compound & system & method & remark & result \\
\hline
reduced-density amorphous InGaZnO$_4$ (ρ = 5.24 g cm⁻³) & O atom (bonded to 2 In and 1 Zn; 3.30 Å from the defect) at an O vacancy (charge 0; the missing O was bonded to 3 In and 1 Zn; nearest metals In at 1.5 Å, In at 2.0 Å, Zn at 2.8 Å, In at 2.8 Å and In at 3.3 Å) & HSE06 on r²SCAN geometries & such values missed their lab check; a learned potential made the glass & ¹⁷O quadrupolar coupling constant C_Q 4.61 MHz \\
rearranged form of amorphous SiO2 with OH, after adsorbing 2.8 HF per nm² & removal of one surface atom as H2O(g), 1.45 nm² cell & HSE06//r²SCAN+rVV10 & not checked against measurements; a rebuilt layer, which a real surface needn't reach; an upper bound; one patch of a glass that a learned potential made & removal energy of the most easily removed site found, with surface species providing any ligands 0.43 eV \\